[HSE12+SOC] Ge₂BiSbSe₅ (R3m) (remark: doubtful: the gap is so narrow that the bands may be crossed or inverted): calculated band gap E_g = 0.04 eV
[SevenNet-l3i5 (machine-learned potential)] Cu₂AgHf₃ (P4/mmm): volume = 17.8 Å³ per atom
[r²SCAN] Al5P2As2Bi (R3m), -1.5% biaxial strain in the (0001) plane: lattice parameter along the a axis = 3.981 Å, lattice parameter c = 50.22 Å, crystal density = 4.016 g/cm^3, average nearest-neighbour interatomic distance = 2.424 Å, shortest Al–X distance (X in the first shell) = 2.361 Å, first-shell Al bond distance (max.) = 2.716 Å
[r²SCAN] SrSbAs (P3m1), lattice fixed to that of BaSbAs (remark: doubtful): average band velocity magnitude at E_F = 5.441 10⁵ m/s, ρλ along the c-axis = 163.5 10⁻¹⁶ Ω m²
[WC] InScN₂ (P4̄m2): electron effective mass m* = 0.27 mₑ
[PET-OMAD-S (machine-learned potential)] Zr3SeS2 (R32): volume = 18.0 Å³ per atom
[LDA] Mo₃TeS₂Se₃ (Cm) (remark: doubtful): electron effective mass m* = 0.54 mₑ
[PET-MAD-S 1.6 (machine-learned potential)] Pt10InSn (C2/m): K_0 = 195 GPa
[G0W0+BSE] CdLi₂I₄ (C2/m): ground-state direct-exciton binding energy = 0.700 eV, n at 589 nm including e–h interaction = 2.131
[r²SCAN] In₂CuAgSeSTe₂ (P1): electron effective mass m* = 0.05 mₑ
[GGA-PBEsol] Zr4TiAg (P4/mmm): ρ_0λ within the basal plane = 10.87 10⁻¹⁶ Ω m², ρλ along the c-axis = 25.96 10⁻¹⁶ Ω m², ν_H = 0.346, longitudinal wave velocity of the polycrystalline aggregate = 4.642 km/s, transverse acoustic velocity v_T in polycrystalline form = 2.252 km/s, θ_D^el = 276.1 K
[PET-OMAD-S (machine-learned potential)] ScInNb2O8 (P2): volume = 11.8 Å³ per atom